First-principles data

1. ordered Ge0.125Si0.875O2 (P3_121), (01-11)-oriented surface: r2SCAN γ_surf 1.2 J/m2